Formula; Symmetry; Case; Theory; Remark; Result
amorphous InGaZnO_x (In/Ga/Zn molar ratio 3/1/1); -; "O atom (of a hydroxyl; neighbours In at 2.27 Å (which has 6 O), In at 2.28 Å (6 O), In at 2.62 Å (6 O); H at 0.972 Å; 0.97 Å from the defect) at interstitial H (charge +1; as a hydroxyl; nearest metals In at 2.6 Å, In at 2.6 Å, In at 3.0 Å, Ga at 3.2 Å and In at 3.8 Å)"; LAK ΔSCF on r²SCAN geometries; "a learned potential made the glass; without the cell's charged background, about 0.2 eV higher per unit of positive charge"; O 1s binding energy relative to the average for oxygen in the defect-free film 1.90 eV
am-In2O3; -; "O atom (neighbours In at 2.05 Å (which has 4 O), In at 2.12 Å (6 O), In at 2.20 Å (5 O); 2.12 Å from the defect) at an O vacancy (charge +2; the missing O was bonded to 4 In; nearest metals In at 2.2 Å, In at 2.5 Å, In at 2.9 Å, In at 3.0 Å and In at 3.6 Å)"; HSE06 ΔSCF on r²SCAN geometries; "not checked against measurements; a learned potential made the glass; without the cell's charged background, about 0.2 eV higher per unit of positive charge"; O 1s binding energy relative to the average for oxygen in the defect-free film 0.59 eV
β-trisilicon tetranitride; -; O interstitial, charge 0, atom: O with 1 N at 1.52 Å and 1 Si at 1.80 Å, part of the defect; r²SCAN ΔSCF; such values missed their lab check; "O 1s XPS chemical shift vs. O on the N site (q = +1) -2.50 eV; initial-state component of the O 1s XPS chemical shift, referenced to oxygen substituting for nitrogen in the +1 charge state -2.22 eV; core-hole screening contribution to the O 1s binding-energy shift with respect to substitutional O_N with charge +1 -0.28 eV"
a-InGaZnO4 (cooling rate 3 K/ps); -; "O atom (neighbours Ga at 1.80 Å (which has 4 O), Zn at 1.91 Å (4 O), In at 2.21 Å (5 O); 3.5 Å from the defect) at an O vacancy holding one H (charge -1; as H on metal; the missing O was bonded to 2 In and 1 Ga; nearest metals Ga at 1.5 Å, In at 1.8 Å, In at 2.3 Å, Zn at 3.1 Å and Zn at 3.2 Å)"; r²SCAN ΔSCF; "not checked against measurements; a learned potential made the glass; it may ionize in a larger cell; metals trap two of the electrons, and in HSE06 such forms are almost never as stable as charge +1; without the cell's charged background, about 0.2 eV higher per unit of positive charge"; O 1s binding energy relative to the average for oxygen in the defect-free film -0.32 eV
cubic yttrium sesquioxide; -; Y-site Ti, charge +1, on the Y site with 6 O at 2.28 Å, atom: O with 1 Ti at 2.03 Å and 3 Y at 2.32 to 2.37 Å, 2.0 Å from the defect; HSE06 ΔSCF on r²SCAN geometries; such values missed their lab check; EB(O 1s) − EB(O 1s, perfect crystal) 0.42 eV
amorphous indium gallium oxide with an atomic In:Ga ratio of 1:1; -; "O atom (of a hydroxyl; neighbours Ga at 1.92 Å (which has 5 O), In at 2.21 Å (6 O), In at 2.52 Å (6 O); H at 0.969 Å; 0.97 Å from the defect) at interstitial H (charge +1; as a hydroxyl; nearest metals Ga at 2.4 Å, In at 2.6 Å, Ga at 2.9 Å, In at 3.0 Å and In at 3.2 Å)"; LAK ΔSCF on r²SCAN geometries; "a learned potential made the glass; without the cell's charged background, about 0.2 eV higher per unit of positive charge"; O 1s binding energy relative to the average for oxygen in the defect-free film 2.25 eV
amorphous InGaZnO_x (In/Ga/Zn molar ratio 4/2/3); -; "O atom (of a hydroxyl; neighbours In at 2.11 Å (which has 6 O), Zn at 2.17 Å (5 O), In at 2.27 Å (6 O); H at 1.003 Å; 1.0 Å from the defect) at interstitial H (charge -1; as a hydroxyl; nearest metals In at 2.6 Å, In at 2.8 Å, Zn at 2.8 Å, In at 2.9 Å and Zn at 3.0 Å)"; LAK ΔSCF on r²SCAN geometries; "a learned potential made the glass; it may ionize in a larger cell; metals trap two of the electrons, and in HSE06 such forms are almost never as stable as charge +1; without the cell's charged background, about 0.2 eV higher per unit of positive charge"; O 1s binding energy relative to the average for oxygen in the defect-free film 0.63 eV
hydroxylated monoclinic HfO2(-111), with 2.3 terminal OH and 2.3 bridging OH per nm²; -; "O atom (in C9H21O3Ti; bonded to C and Ti) of the adsorbed product of the step O-H* + Ti(OiPr)4 → O-Ti(OiPr)3* + iPrOH, coverage 0.76 per nm²"; r²SCAN ΔSCF on r²SCAN+rVV10 geometries; "not checked against measurements; the product may have lower forms"; "core-level O 1s binding-energy shift (relative to O bonded to C and Ti in gaseous Ti(OiPr)4) -0.24 eV; initial-state part of the O 1s shift (relative to O bonded to C and Ti in gaseous Ti(OiPr)4) 0.78 eV; final-state (screening) part of the O 1s shift (relative to O bonded to C and Ti in gaseous Ti(OiPr)4) -1.02 eV"
amorphous indium zinc oxide with an atomic In:Zn ratio of 1:5; -; "O atom (of a hydroxyl; neighbours Zn at 1.98 Å (which has 4 O), Zn at 2.00 Å (4 O), Zn at 2.13 Å (4 O); H at 0.968 Å; 0.97 Å from the defect) at interstitial H (charge +1; as a hydroxyl; nearest metals Zn at 2.5 Å, Zn at 2.5 Å, Zn at 2.6 Å, Zn at 2.7 Å and Zn at 2.8 Å)"; r²SCAN ΔSCF; "a learned potential made the glass; includes a lasting rearrangement of the glass; without the cell's charged background, about 0.2 eV higher per unit of positive charge"; O 1s binding energy relative to the average for oxygen in the defect-free film 2.48 eV
beta-gallium sesquioxide; C2/m; Ga-site Sc, charge 0, on the Ga site with 6 O at 1.94 to 2.07 Å, atom: O with 3 Ga at 1.86 to 2.07 Å and 1 Sc at 2.13 Å, 2.1 Å from the defect; r²SCAN ΔSCF; such values missed their lab check; "O 1s core-level shift relative to the same site in the perfect crystal -0.18 eV; O 1s core-level shift with respect to the site-averaged pristine bulk value -0.08 eV; initial-state component of the oxygen 1s XPS chemical shift, referenced to the same crystallographic site in the defect-free host -0.23 eV; final-state contribution to the O 1s core-level shift relative to the same site in the perfect crystal 0.05 eV"
Si(001)/SiO2/Al2O3 stack; -; "O atom (bonded to 3 Al at 1.76 to 1.98 Å; 4.8 Å into the amorphous Al2O3 from the SiO2/Al2O3 interface nearest the channel's lower face) in a stack"; r²SCAN ΔSCF on HSE06 geometries; "atoms' shifts narrowly missed their lab check; one small model of the interface; a final state kept from drawing electrons into an empty level; includes this model's interface dipole"; O 1s binding energy minus its mean inside the amorphous SiO2 on the top side of the channel -0.07 eV
monoclinic HfO2(001) between TaC(001) electrodes; -; "O atom (bonded to 3 Hf at 2.04 to 2.14 Å; 4.7 Å into the monoclinic HfO2(001) from the electrode's outer plane) in a stack"; PBEsol ΔSCF on r²SCAN geometries; "atoms' shifts narrowly missed their lab check; one small model of the interface; the shift's zero is unsure by a few tenths of an eV"; "ΔEB(O 1s) relative to the m-HfO2(001) average taken 3–5.5 Å from the metal electrode -0.02 eV; initial-state component of the O 1s binding-energy shift, referenced to the average peak position in m-HfO2(001) between 3 and 5.5 Å from the metal -0.01 eV; screening part of the O 1s CLS vs. the mean line in m-HfO2(001) at 3–5.5 Å from the metal -0.01 eV"
amorphous InGaZnO_x (In/Ga/Zn molar ratio 1/1/2); -; "O atom (of a hydroxyl; neighbours Zn at 1.91 Å (which has 4 O), Zn at 2.05 Å (5 O); H at 0.966 Å; 0.97 Å from the defect) at interstitial H (charge -1; as a hydroxyl; nearest metals Zn at 2.5 Å, Zn at 2.6 Å, Ga at 2.9 Å, In at 3.4 Å and Ga at 3.5 Å)"; HSE06 ΔSCF on r²SCAN geometries; "a learned potential made the glass; metals trap two of the electrons, and in HSE06 such forms are almost never as stable as charge +1; without the cell's charged background, about 0.2 eV higher per unit of positive charge"; O 1s binding energy relative to the average for oxygen in the defect-free film 1.37 eV
HfO2/SiO2 on Si(001) (model 2); -; "O atom (bonded to 2 Si at 1.60 to 1.61 Å with an angle of 140°; 1.9 Å into the amorphous SiO2 from the SiO2/HfO2 interface nearest the channel's upper face) in a stack"; r²SCAN ΔSCF on HSE06 geometries; "atoms' shifts narrowly missed their lab check; one small model of the interface"; O 1s binding energy minus its mean inside the amorphous SiO2 on the top side of the channel 0.17 eV
amorphous InGaZnO_x (In/Ga/Zn molar ratio 5/1/6); -; "O atom (neighbours Zn at 2.01 Å (which has 4 O), Zn at 2.04 Å (4 O), Zn at 2.06 Å (4 O), In at 2.08 Å (4 O); 2.42 Å from the defect) at an O vacancy holding one H (charge +1; as H on metal; the missing O was bonded to 2 In and 2 Zn; nearest metals Zn at 2.0 Å, In at 2.3 Å, Zn at 2.4 Å, In at 2.5 Å and Zn at 2.9 Å)"; LAK ΔSCF on r²SCAN geometries; "not checked against measurements; a learned potential made the glass; without the cell's charged background, about 0.2 eV higher per unit of positive charge"; O 1s binding energy relative to the average for oxygen in the defect-free film 0.10 eV
Mo(110), with half a layer of O in threefold hollows (2×1); -; "O atom (in C5MoO5; bonded to C, and to Mo of the surface; O-C 1.25 Å, O-surface Mo 2.17 Å) of reacted Mo(CO)6 (split into C5MoO5 (on Mo and O) and CO (on Mo)), coverage 0.89 per nm²"; PBEsol ΔSCF on r²SCAN+rVV10 geometries; "not checked against measurements; other products may be lower"; O 1s XPS chemical shift (work function of the adsorbate-free surface added) from O bound to C in gas-phase molybdenum hexacarbonyl -3.55 eV
orthorhombic Hf0.5Zr0.5O2(100) film on an amorphous SiO2 substrate; -; "O atom (bonded to 1 Si at 1.67 Å, 1 Zr at 2.03 Å and 1 Hf at 2.32 Å; 2.0 Å from the defect's centre; 0.1 Å into the amorphous SiO2 from the interface) at an O vacancy (charge 0; 0.3 Å into the orthorhombic Hf0.5Zr0.5O2 from the interface) in a stack"; PBEsol ΔSCF on HSE06 geometries; "atoms' shifts narrowly missed their lab check; one small model of the interface; the alloy is an ordered stand-in"; "ΔBE (O 1s, same atom, with defect minus without) -0.31 eV; O 1s chemical shift due to initial-state effects, relative to the same atom in the defect-free system 0.00 eV; contribution of final-state screening to the oxygen 1s XPS shift compared with the same atom without the defect -0.31 eV"
amorphous InGaZnO_x (In/Ga/Zn molar ratio 2/1/1); -; "O atom (neighbours Ga at 1.94 Å (which has 5 O), Zn at 1.98 Å (4 O), In at 2.29 Å (5 O), In at 2.33 Å (5 O); 2.51 Å from the defect) at an O vacancy holding one H (charge +1; as H on metal; the missing O was bonded to 1 In, 1 Ga and 1 Zn; nearest metals Ga at 1.7 Å, Zn at 2.1 Å, In at 2.1 Å, In at 3.6 Å and In at 3.8 Å)"; HSE06 ΔSCF on r²SCAN geometries; "not checked against measurements; a learned potential made the glass; without the cell's charged background, about 0.2 eV higher per unit of positive charge"; O 1s binding energy relative to the average for oxygen in the defect-free film -0.08 eV
dried amorphous SiO2 surface with strained, exposed Si and a free OH density of 1.4 nm⁻²; -; O atom (bonded to C and Si) of intact adsorbed Si(nPr)(OMe)3, at a coverage of 0.69/nm²; PBEsol ΔSCF on r²SCAN+rVV10 geometries; "not checked against measurements; one small patch, and a learned potential made the glass; the surface is metastable, as it has a lower form"; core-level O 1s binding-energy shift (relative to O bonded to C and Si in gaseous Si(nPr)(OMe)3) 0.64 eV
clean W(110); -; "O atom (in C5MoO5; bonded to C, and to W of the surface) of the adsorbed product of the step Mo(CO)6 → Mo(CO)5* + CO*, at a coverage of 0.88/nm²"; r²SCAN ΔSCF on r²SCAN+rVV10 geometries; "not checked against measurements; the product may have lower forms"; "O 1s XPS chemical shift (work function of the adsorbate-free surface added) from O bound to C in gas-phase molybdenum hexacarbonyl -4.18 eV; initial-state part of the O 1s shift (relative to O bonded to C in gaseous hexacarbonylmolybdenum, after adding the adsorbate-free surface's work function) -1.11 eV; final-state (screening) part of the O 1s shift (relative to O bonded to C in gaseous hexacarbonylmolybdenum, after adding the adsorbate-free surface's work function) -3.07 eV"
m-HfO2(001)/a-SiO2 heterostructure; -; "O atom (bonded to 3 Hf at 2.02 to 2.18 Å; 2.5 Å from the defect's centre; 3.2 Å into the monoclinic HfO2 from the interface) at an O vacancy (charge 0; 1.8 Å into the monoclinic HfO2 from the interface) in a stack"; HSE06 ΔSCF; "atoms' shifts narrowly missed their lab check; one small model of the interface"; O 1s BE shift vs. the mean BE inside defect-free m-HfO2 -0.12 eV
TiN(111)/orthorhombic Hf0.5Zr0.5O2/TiN(111) stack with 5.6 additional O atoms per nm²; -; "O atom (bonded to 2 Hf at 2.11 to 2.27 Å and 2 Zr at 2.19 to 2.23 Å; 2.6 Å from the defect's centre; 4.1 Å into the orthorhombic Hf0.5Zr0.5O2 from the electrode's outer plane that the polarization points away from) at interstitial H (2.2 Å into the orthorhombic Hf0.5Zr0.5O2 from the electrode's outer plane that the polarization points away from) in a stack"; LAK ΔSCF on r²SCAN geometries; "atoms' shifts narrowly missed their lab check; one small model of the interface; the oxide has a head-to-head domain wall"; ΔBE (O 1s, same atom, with defect minus without) -0.17 eV
W(110)/a-HfO2/W(110) (+6.2 O/nm²); -; "O atom (bonded to 2 W at 2.15 to 2.16 Å and 2 Hf at 2.21 to 2.35 Å; 1.6 Å into the amorphous HfO2 from the electrode's outer plane) in a stack"; r²SCAN ΔSCF; "atoms' shifts narrowly missed their lab check; one small model of the interface; the stack has a lower, rebuilt form; the shift's zero is unsure by a few tenths of an eV"; O 1s binding energy shift relative to the average in amorphous HfO2 at 3 to 5.5 Å from the metal -0.47 eV
amorphous InGaZnO_x (In/Ga/Zn molar ratio 2/2/1); -; O atom (neighbours Ga at 1.88 Å (which has 4 O), Ga at 1.90 Å (4 O), In at 2.12 Å (6 O)), defect-free, melt-quenched sample 7; LAK ΔSCF on r²SCAN geometries; "not checked against measurements; a learned potential made the glass"; O 1s binding energy relative to the average for oxygen in the defect-free film 0.62 eV